Relaxed structures from a DFT study of Rh on Mg's site in MgO (Fm-3m)

They can include metastable forms, forms that only their symmetry keeps from distorting, and reference structures, such as a clean host or a free molecule. Many lattices were held, and may come from another functional. Learned potentials proposed many of the starting structures, and made any amorphous part.

A supercell with the defect (79 Mg, 80 O and 1 Rh atoms, charge +2, net moment 1 μB), relaxed in HSE06:
160
Lattice="4.2038 8.4076 -8.4076 8.4076 8.4076 4.2038 8.4076 -8.4076 4.2038" pbc="T T T"
Mg 4.204 6.279 -6.264
O 6.293 6.317 -6.322
Mg 6.331 8.408 -6.265
O 8.416 2.084 -4.204
Mg 10.466 2.146 -4.204
O 2.102 4.204 -4.204
Mg 4.202 4.199 -4.197
O 6.302 4.204 -4.207
Mg 8.4 4.211 -4.205
O 10.527 4.195 -4.206
O 4.204 6.317 -4.207
Mg 6.308 6.301 -4.196
O 8.405 6.306 -4.211
Mg 10.506 6.316 -4.206
O 6.292 8.408 -4.21
Mg 8.412 8.408 -4.202
O 10.505 8.408 -4.21
O 8.405 10.51 -4.211
Mg 10.506 10.499 -4.206
O 10.527 12.621 -4.206
O 12.612 0 -2.16
Mg 6.306 0 -2.102
O 8.421 0 -2.121
Mg 10.485 0 -2.062
O 2.089 2.09 -2.085
Mg 4.209 2.105 -2.105
O 6.306 2.099 -2.102
Mg 8.403 2.105 -2.099
O 10.522 2.09 -2.119
Mg 12.611 2.129 -2.061
O 14.7 2.09 -2.118
O 4.2 4.201 -2.096
Mg 6.306 4.203 -2.102
O 8.411 4.201 -2.108
Mg 10.507 4.211 -2.099
O 12.61 4.194 -2.119
Mg 14.714 4.211 -2.097
O 6.306 6.306 -2.102
Mg 8.408 6.302 -2.111
O 10.508 6.305 -2.105
Mg 12.609 6.315 -2.099
O 14.711 6.306 -2.099
Mg 6.306 8.408 -2.102
O 8.405 8.408 -2.114
Mg 10.511 8.408 -2.112
O 12.606 8.408 -2.099
Mg 14.703 8.408 -2.106
O 16.827 8.408 -2.082
Mg 8.407 10.513 -2.111
O 10.508 10.51 -2.105
Mg 12.609 10.501 -2.099
O 14.712 10.509 -2.099
Mg 10.507 12.605 -2.099
O 12.61 12.622 -2.119
Mg 14.714 12.604 -2.097
Mg 8.408 8.408 -0.058
Mg 6.316 -2.106 0
O 8.414 -2.102 -0.003
Mg 10.507 -2.105 0.009
Rh 0 0 0
O 1.986 0 0.001
Mg 4.274 0 0.001
O 6.32 0 -0.004
Mg 8.409 0 0.006
O 10.525 0 -0.005
Mg 2.145 2.146 0
O 4.195 2.085 0.001
Mg 6.316 2.106 0
O 8.415 2.102 -0.003
Mg 10.507 2.106 0.009
O 12.611 2.091 -0.003
Mg 14.715 2.106 0.008
Mg 4.212 4.211 0.001
O 6.309 4.204 0.003
Mg 8.409 4.199 -0.007
O 10.509 4.204 0
Mg 12.61 4.209 0.007
O 14.71 4.203 -0.003
Mg 16.807 4.197 -0.001
Mg 6.304 6.301 -0.007
O 8.408 6.317 0.003
Mg 10.512 6.302 -0.009
O 12.604 6.306 0.003
Mg 14.703 6.302 0
O 16.824 6.323 -0.001
Mg 18.874 6.262 0
O 10.494 8.408 0.004
Mg 12.61 8.408 -0.006
O 14.699 8.408 0.004
Mg 16.745 8.408 -0.001
O 19.032 8.408 -0.001
Mg 10.512 10.513 -0.009
O 12.604 10.509 0.003
Mg 14.703 10.514 0
Mg 12.611 0 0.058
O 4.204 -4.204 2.102
Mg 6.305 -4.197 2.097
O 8.409 -4.214 2.119
Mg 10.512 -4.197 2.099
Mg 4.211 -2.104 2.105
O 6.307 -2.102 2.099
Mg 8.41 -2.093 2.099
O 10.511 -2.103 2.105
Mg 12.612 -2.106 2.111
O 4.192 0 2.082
Mg 6.316 0 2.106
O 8.413 0 2.099
Mg 10.507 0 2.111
O 12.614 0 2.114
Mg 4.211 2.104 2.105
O 6.307 2.101 2.099
Mg 8.41 2.093 2.099
O 10.511 2.103 2.105
Mg 12.611 2.106 2.111
O 14.713 2.102 2.102
O 4.204 4.204 2.102
Mg 6.305 4.197 2.097
O 8.409 4.214 2.119
Mg 10.512 4.197 2.099
O 12.608 4.206 2.108
Mg 14.713 4.204 2.102
O 16.818 4.206 2.096
O 6.319 6.317 2.118
Mg 8.408 6.279 2.061
O 10.496 6.317 2.118
Mg 12.616 6.303 2.099
O 14.713 6.308 2.102
Mg 16.81 6.303 2.105
O 18.93 6.317 2.085
Mg 10.534 8.408 2.061
O 12.598 8.408 2.121
O 8.407 8.408 2.16
O 8.407 -6.421 4.204
O 10.492 -4.213 4.206
Mg 8.408 -4.132 4.204
O 8.408 -2.091 4.204
Mg 10.513 -2.092 4.206
O 12.614 -2.102 4.211
Mg 8.408 0 4.204
O 10.514 0 4.21
Mg 12.607 0 4.202
O 14.727 0 4.21
O 8.408 2.091 4.204
Mg 10.513 2.092 4.206
O 12.614 2.102 4.211
Mg 14.711 2.106 4.196
O 16.815 2.091 4.207
Mg 8.407 4.132 4.204
O 10.492 4.213 4.206
Mg 12.619 4.197 4.205
O 14.717 4.204 4.207
Mg 16.817 4.209 4.197
Mg 10.552 6.262 4.204
O 12.602 6.323 4.205
O 8.408 6.421 4.204
Mg 12.605 -2.104 6.302
Mg 14.688 0 6.265
Mg 12.605 2.104 6.302
O 14.726 2.09 6.322
Mg 16.815 2.129 6.264
